Simulation summary

compound; symmetry; system; functional; remark; result
CdAl2HfO6; P-6m2; on the lattice of CdGa2HfO6; DFT-LDA; -; DOS near E_F (about ±0.2 eV) 0.097 states/eV per atom
PbMgSSe; R-3m, no. 166; -; PET-MAD-S 1.6 (machine-learned potential); -; ΔE_f -1.09 eV per atom
HfTi2C2; P3m1, no. 156; -; GGA-PBEsol; -; volume 13.0 Å3/atom
CuMoF6; P-3, no. 147; -; WC; doubtful: it includes the strain energy of another functional's geometry; total energy with respect to the R-3-ordered phase 228.5 meV per atom
V3Ru2; P4/mmm, no. 123; -; GGA-PBEsol; -; calculated energy gap 0.00 eV
Sr3NiO4; Pm-3m, no. 221; -; MACE-MPA-0 (machine-learned potential); "not the ground state; without LO-TO splitting"; highest Γ-point phonon frequency 351 1/cm
Mg2Ga2S5; P-3m1, no. 164; (0001) in-plane biaxial strain of -1%; PET-OMat-S+D3(BJ) (machine-learned potential); -; volume 19.6 Å3/atom
BaAgSi6; P4/mmm, no. 123; cell parameters taken from BaAgGa6; PET-OMat-S (machine-learned potential); -; "elastic constant C44 9.42 GPa; ν (Hill average) 0.369; aggregate compressional wave velocity V_P 3.196 km s⁻¹; transverse wave speed c_T in a polycrystalline solid 1.455 km s⁻¹; Debye temperature derived from elastic moduli 174.3 K"
ZnMoN2; P-3m1, no. 164; -; r2SCAN meta-GGA; -; "crystal density 7.787 g/cm³; ⟨d_NN⟩ 2.091 Å; lattice parameter along the a axis 2.920 Å; c lattice constant 21.88 Å"
Pb4SnSe3Te2; R3m; +1.5% biaxial strain in the (11-20) plane; r2SCAN meta-GGA; doubtful: the cells may differ in a second way, such as a distortion that only some of them made, so their differences needn't come from the stated change; "d_min(Sn–first shell) 2.823 Å; distance from tin to the furthest atom in its first coordination sphere 3.425 Å; strain perpendicular to the (11-20) plane -0.756 %"
V2Ti2S5Se3; Pm; on the lattice of V2Sn2S5Se3; r2SCAN+D3(BJ); -; net magnetization 0.18 Bohr magnetons per atom
V11Cu; Immm, no. 71; -; HSE06 hybrid DFT; -; calculated energy gap 0.00 eV
ScGaB2O6; R-3, no. 148; -; Hartree-Fock; -; calculated min. direct gap 16.75 eV
KInBr3; R-3, no. 148; -; DFT-LDA; -; calculated energy gap 1.40 eV
CBrN; P4/nmm, no. 129; -; HSE06+D3; -; volume 25.0 Å3/atom
TiMoSiC3; P3m1; -; PET-OMat-S (machine-learned potential); -; ΔE_f 0.07 eV per atom
Ti3C2As; P6_3/mmc, no. 194; (10-10) in-plane biaxial strain of -2%; r2SCAN meta-GGA; -; "DOS near E_F (about ±0.4 eV) 0.381 states/eV per atom; energy difference ΔE with respect to the unstrained lattice 9.529 meV per atom; average in-plane stress (tensile positive) -7.128 GPa"
C8H8OS2; P-1, no. 2; -; rVV10; -; ΔE_f -0.19 eV per atom
copper aluminum ditelluride; I-42d, no. 122; (001) in-plane biaxial strain of -3%; HSE06 hybrid DFT; doubtful; electron band mass 0.36 m_0
LiNi2; Imma, no. 74; -; r2SCAN+rVV10; -; volume 10.5 Å3/atom
CoPt2Cu5; I4/mmm, no. 139; -; GGA-PBEsol; doubtful; net magnetization 0.19 Bohr magnetons per atom
CdGa4P4Se; R3m; -; r2SCAN meta-GGA; -; ΔE_f -0.52 eV per atom
CoPd2CuSn4; P3m1, no. 156; -; r2SCAN+rVV10; -; DOS near E_F (about ±0.2 eV) 0.526 states/eV per atom
ordered Cd2Se0.5S0.5Po; Ama2, no. 40; -; HSE06 hybrid DFT; -; calculated energy gap 0.46 eV